Calculated properties

## Ba3Ga4Ge2 in C2/m
MACE-MPA-0 (machine-learned potential) results
average volume per atom: 28.2 A^3/atom